Relaxed structures from a DFT study of these cases:
- an O vacancy with added S near the interface of orthorhombic Hf0.5Zr0.5O2(100) on amorphous SiO2
- an O vacancy near the interface of orthorhombic Hf0.5Zr0.5O2(100) on amorphous SiO2

They can include metastable forms and reference structures, such as a clean host or a free molecule. Learned potentials proposed many of the starting structures, and made any amorphous part.

A periodic cell (Hf25O174Si37Zr25), relaxed in r2SCAN:
261
Lattice="11.3069 0 0 0.0483 11.343 0 0 0 25.8547" pbc="T T T"
O 6.709 1.089 0.112
O 2.865 6.022 0.123
O 9.288 1.897 0.244
O 4.944 7.657 0.189
O 7.255 8.854 0.22
O 0.333 6.794 0.282
O 2.429 10.929 0.341
O 4.862 4.133 0.362
Zr 2.403 1.853 0.921
Zr 9.1 4.136 0.909
Hf 1.084 4.985 0.905
Hf 3.55 9.315 1.021
Zr 11.283 8.619 1.16
Zr 6.817 10.714 1.226
Hf 5.894 2.796 1.317
Zr 4.631 5.855 1.264
Hf 10.448 0.623 1.394
Hf 8.217 7.414 1.371
O 4.238 1.613 1.741
O 8.781 10.751 1.697
O 10.903 3.698 1.782
O 6.582 6.21 1.827
O 1.857 8.456 1.834
O 0.922 1.103 2.419
O 7.672 3.339 2.391
O 2.011 3.428 2.399
O 5.309 10.1 2.364
O 9.899 7.941 2.53
O 3.186 5.6 2.627
O 8.881 5.625 2.553
O 4.158 7.923 2.611
O 11.022 10.251 2.643
O 6.472 1.036 2.692
O 0.682 6.137 2.899
O 7.472 8.683 2.936
O 5.273 4.05 2.966
O 3.001 10.735 2.985
O 9.768 1.633 3.063
Zr 4.587 0.53 3.582
Zr 0.243 2.868 3.579
Zr 7.048 5.134 3.618
Zr 2.413 7.349 3.583
Zr 9.255 9.713 3.685
Hf 5.636 8.608 3.924
Hf 1.246 10.898 3.94
Hf 7.929 1.833 3.972
Hf 3.41 4.095 3.985
Hf 10.293 6.316 3.984
O 3.469 2.004 4.409
O 5.813 6.548 4.446
O 1.213 8.806 4.449
O 10.304 4.252 4.472
O 8.069 11.119 4.482
O 0.487 1.296 4.987
O 7.275 3.575 5.03
O 9.547 8.11 5.026
O 5.056 10.355 4.997
O 2.736 5.831 5.092
O 1.657 3.572 5.19
O 8.45 5.846 5.208
O 3.911 8.103 5.194
O 10.694 10.398 5.222
O 6.144 1.324 5.264
O 9.134 2.03 5.709
O 4.666 4.266 5.682
O 0.166 6.537 5.685
O 6.934 8.821 5.651
O 2.47 11.097 5.663
Zr 2.287 1.813 6.247
Zr 4.558 6.373 6.239
Zr 0.044 8.652 6.23
Zr 6.839 10.923 6.249
Zr 9.088 4.095 6.267
Hf 10.334 0.642 6.57
Hf 5.85 2.897 6.618
Hf 1.344 5.145 6.624
Hf 8.095 7.45 6.578
Hf 3.654 9.7 6.569
O 4.127 1.777 7.149
O 10.924 3.989 7.109
O 6.406 6.243 7.125
O 1.922 8.577 7.066
O 8.662 10.817 7.127
O 0.801 1.133 7.546
O 9.871 7.971 7.61
O 5.401 10.256 7.644
O 7.606 3.472 7.718
O 3.128 5.665 7.665
O 4.322 7.965 7.767
O 11.012 10.23 7.78
O 6.539 1.176 7.871
O 1.947 3.399 7.886
O 8.772 5.714 7.851
O 9.723 1.778 8.337
O 0.72 6.269 8.314
O 7.488 8.565 8.326
O 3.043 10.808 8.308
O 5.238 3.99 8.41
Zr 2.478 7.479 8.787
Zr 4.756 0.652 8.919
Zr 0.114 2.881 8.891
Zr 6.954 5.248 8.901
Zr 9.2 9.746 8.867
Hf 1.203 10.837 9.098
Hf 10.204 6.466 9.173
Hf 7.874 1.972 9.329
Hf 3.415 4.005 9.274
Hf 5.659 8.732 9.29
O 1.12 8.77 9.586
O 10.311 4.41 9.781
O 3.445 1.948 9.865
O 5.787 6.657 9.857
O 8.309 11.329 9.937
O 0.571 1.227 10.047
O 2.677 5.83 10.226
O 9.594 8.166 10.213
O 3.763 8.221 10.269
O 10.686 10.409 10.329
O 5.087 10.455 10.257
O 6.151 1.431 10.444
O 8.363 6.031 10.435
O 7.25 3.764 10.463
O 1.555 3.559 10.57
O 9.217 2.284 11.014
O 4.473 4.213 11.048
O 7.019 9.018 10.982
O 2.25 10.886 11.032
O 11.316 6.539 11.073
Zr 2.156 1.537 11.44
Zr 4.373 6.459 11.377
Zr 0.098 8.711 11.41
Zr 9.063 4.322 11.453
Hf 9.943 0.471 11.595
Zr 6.684 11.09 11.625
Hf 1.323 5.228 11.705
Hf 8.155 7.592 11.893
O 1.779 8.318 12.233
Hf 5.877 3.449 12.307
Hf 3.403 9.502 12.26
O 0.23 1.602 12.527
O 10.932 4.202 12.59
O 5.927 5.642 12.595
O 4.567 7.932 12.639
O 8.404 11.241 12.568
O 8.841 5.843 12.944
O 9.76 8.327 12.853
O 10.918 10.451 12.91
O 3.383 1.131 12.975
O 5.987 1.513 13.018
O 2.798 5.947 12.951
O 5.159 10.571 13.059
O 1.867 3.419 13.266
O 7.833 3.676 13.287
Si 0.276 2.949 13.377
O 7.023 7.818 13.527
Si 4.758 0.686 13.722
O 4.472 3.572 13.743
Si 6.055 6.612 13.963
Si 10.248 9.424 13.977
O 2.712 9.856 14.13
Si 8.255 4.986 14.216
Si 3.048 3.578 14.46
Si 3.141 6.33 14.552
O 0.216 8.834 14.75
O 11.063 2.755 14.839
O 4.693 6.644 14.825
O 6.973 5.643 14.925
Si 1.791 9.005 15.125
O 9.098 9.662 15.09
O 2.272 7.469 15.223
O 2.721 4.936 15.262
O 4.75 0.807 15.355
O 9.345 4.943 15.408
O 2.761 2.386 15.514
O 0.328 0.381 15.941
Si 11.049 1.859 16.176
Si 4.051 1.89 16.364
O 9.587 7.43 16.439
O 9.492 1.686 16.557
O 4.972 3.23 16.555
Si 9.183 9.003 16.59
O 1.72 9.631 16.639
Si 9.591 5.846 16.753
Si 0.504 10.582 17.106
O 0.524 2.721 17.295
O 7.458 3.124 17.28
O 10.391 9.798 17.34
O 10.962 5.23 17.357
O 7.753 9.157 17.377
Si 5.998 3.624 17.739
Si 8.683 2.248 17.832
O 3.651 1.413 17.866
O 8.539 5.583 17.926
Si 11.125 3.855 18.21
O 6.034 5.19 18.17
O 0.772 0.061 18.467
O 8.117 0.986 18.651
O 9.713 3.179 18.688
Si 7.333 5.832 18.941
Si 7.066 8.923 18.855
O 5.57 2.739 19.025
O 5.453 9.035 19.146
Si 4.253 1.854 19.328
O 7.358 7.398 19.27
O 0.732 4.192 19.474
O 1.28 6.849 19.675
O 7.766 9.991 19.844
Si 8.454 0.077 19.94
O 0.594 9.363 19.943
Si 0.318 10.941 19.935
O 4.698 0.524 20.103
O 10.067 11.203 20.097
O 3.316 2.676 20.385
O 7.513 5.068 20.355
Si 1.194 5.403 20.41
O 3.087 8.696 20.39
Si 1.544 8.216 20.515
Si 4.693 8.778 20.579
O 2.671 5.126 20.968
O 1.008 0.407 21.103
O 7.986 0.888 21.23
O 5.117 4.374 21.17
O 5.211 7.432 21.318
Si 3.612 3.916 21.425
Si 6.628 4.631 21.638
Si 4.695 0.156 21.684
O 0.188 5.523 21.676
O 5.077 9.928 21.661
O 1.021 7.978 22.038
O 7.253 3.266 22.211
O 3.273 0.401 22.352
Si 7.243 1.672 22.389
Si 1.703 0.649 22.527
O 5.748 1.07 22.504
O 6.547 5.778 22.785
Si 0.443 6.66 22.806
Si 5.49 7.011 22.861
O 3.428 3.661 23.02
O 1.419 2.14 23.098
O 4.116 6.66 23.627
O 1.22 10.931 23.641
O 10.391 6.809 23.658
O 6.184 8.219 23.714
O 8.085 1.407 23.75
O 1.622 6.258 23.817
Si 2.522 2.851 24.098
Si 2.846 6.959 24.627
O 3.303 1.728 24.94
O 2.684 8.493 25.113
Si 7.912 1.922 25.245
Si 10.18 6.463 25.242
Si 5.878 8.684 25.214
Si 1.125 11.113 25.227
O 1.868 3.596 25.441
O 10.675 4.814 25.481
O 7.424 3.426 25.6
O 5.204 10.113 25.587
O 0.576 1.239 25.744
O 8.63 5.917 25.785
O 9.673 8.005 25.835
O 11.174 10.279 25.85
